Simulation summary

crystal	space group	functional	cell volume per atom [Å3/atom]
RbAgBrCl<sub>2</sub>	P4/mmm, #123	r2SCAN+rVV10	27.2